{"formula": "CSi2", "sg": "I4_1/amd", "xc": "LDA", "density of states within about 0.4 eV of the Fermi level [states/eV per atom]": 0.225}
{"formula": "LaO6PtSb", "sg": "P312", "case": "(11-20) face, 10.5 Å thick film", "xc": "r2SCAN+rVV10", "remark": "doubtful: it includes the strain energy of another functional's geometry", "surface energy [J/m2]": 1.78}
{"formula": "K2Al2Se3S", "sg": "P1", "xc": "PBEsol", "energy of formation [eV/atom]": -1.15}
{"formula": "Bi2S2Sb4Te7", "sg": "P3m1", "case": "neutral Te monovacancy (site 3 of 7), 45-atom supercell, elemental reference states", "xc": "MACE-MPA-0+D3(BJ) (machine-learned potential)", "defect formation energy [eV]": 1.30}